Q: What does hybrid DFT (HSE06) give for ordered K0.75Na0.25CN (No. 42) (remark: doubtful: it includes the strain energy of another functional's geometry)?
A: The formation energy referenced to the Pmmn phases of NaCN and KCN is 9.032 meV atom⁻¹.